Ca1 In2 Pd4 Sn1 [R-3m, rhombohedral], neutral Ca_In, pure-element reservoirs, 32-atom supercell
functional: HSE06 hybrid DFT
remark: doubtful: it includes the strain energy of another functional's geometry
formation energy: -0.09 eV

B2 Ge1 Ir5 Mg2 [P4/mbm, tetragonal]
functional: HISS
density of states within about 0.4 eV of the Fermi level: 0.101 states/eV per atom

Ge8 Si1 Sn3 [P3m1, trigonal], Al_Si, 1 out of 4
functional: DFT-LDA
calculated gap between filled and empty levels: 0.000 eV

Cs2Sr4BiSbO10 [C2/m]
functional: r2SCAN meta-GGA
mean distance from Bi to its 6 nearest neighbours: 2.122 Å
mean distance from Sb to its 6 nearest neighbours: 2.015 Å

Ag2 Cr1 Ga1 O4 [C2/m, monoclinic], neutral V_Ag, cell size N_atoms = 32
functional: HSE06 hybrid DFT
calculated widest gap near the Fermi level: 2.165 eV
calculated gap between filled and empty levels: 0.000 eV

Li6 Mg1 Na9 [R3m, rhombohedral], middle impurity pair
functional: r2SCAN meta-GGA
remark: doubtful: it includes the strain energy of another functional's geometry
interaction energy of the pair (negative for attraction): -0.301 eV

HfZrS2Se2 [C2/m], sheet, 3 layers
functional: rVV10
cleavage energy: 0.39 J/m²

Cd2 Se3 Te1 Zn2 [R3m, rhombohedral], (11-20) surface, 6.3 Å slab
functional: HSE06 hybrid DFT
electron affinity: 3.66 eV

Bi1 Sb2 Te4 [R-3m, rhombohedral], 2D slab, 2L
functional: r2SCAN meta-GGA
calculated band gap: 0.00 eV

Ge2 Ta1 Zr2 [P4/mbm, tetragonal], (101) surface, 9.9 Å slab
functional: r2SCAN meta-GGA
surface energy: 2.30 J/m²

H1 S1 Sc1 [P-6m2, hexagonal]
functional: DFT (PBEsol)
calculated widest gap near the Fermi level: 0.756 eV
calculated gap between filled and empty levels: 0.756 eV

Sn2 Sr1 [P-3m1, trigonal]
functional: vdW-DF3-opt1
calculated gap between filled and empty levels: 0.000 eV

Al2 La3 Mg1 [P4/mmm, tetragonal], Zn_Al, 1 out of 8
functional: HSE06 hybrid DFT
density of states within about 0.4 eV of the Fermi level: 0.575 states/eV per atom

NbCl2BrI [Immm], S substituting for Cl, 1 in 12
functional: GW (G0W0 from r2SCAN)
calculated widest gap near the Fermi level: 1.690 eV
calculated gap between filled and empty levels: 1.690 eV

iron, (0001) slab, thickness ≈ 8 Å
functional: HSE06 hybrid DFT
remark: doubtful
work function: 4.94 eV

Ta5Te2 [I4/mmm]
functional: HSE12s
calculated band gap: 0.00 eV

Se6 Ti1 V2 [C2/m, monoclinic]
functional: HISS
remark: doubtful: the cells may be in different spin or electronic states, so their differences needn't come from the stated change
largest spin moment on one atom: 1.776 μB

Au1 Zn1 Zr2 [P4/mmm, tetragonal], neutral Au_Zn, cell size N_atoms = 32
functional: r2SCAN+SOC
density of states within about 0.4 eV of the Fermi level: 0.939 states/eV per atom

In4 Pd1 Zn1 [P4/mmm, tetragonal], (101) surface, 7.4 Å slab
functional: DFT (PBEsol)
density of states within about 0.2 eV of the Fermi level: 0.502 states/eV per atom

C1 Hf1 S1 Zr1 [R3m, rhombohedral], neutral S_i, cell size N_atoms = 28
functional: HISS+SOC
density of states within about 0.4 eV of the Fermi level: 0.156 states/eV per atom

Ge1 Mo1 Si1 [P4/nmm, tetragonal], neutral Ge_Si, pure-element reservoirs, 24-atom supercell
functional: r2SCAN meta-GGA
formation energy: 0.76 eV

Al4 Ga3 La1 O12 [Cm, monoclinic]
functional: DFT (PBEsol)
mean electron effective mass: 0.37 electron masses

Hf3 Te2 [I4/mmm, tetragonal], Pb_Hf (13-fold site), 1 out of 15
functional: PET-OMat-S (machine-learned potential)
remark: doubtful: it includes the strain energy of another functional's geometry
substitution energy: 1.68 eV

Al1 B3 N4 [R3m, rhombohedral], (11-20) surface, 5.4 Å slab
functional: WC
remark: doubtful: it includes the strain energy of another functional's geometry
surface energy: 1.37 J/m²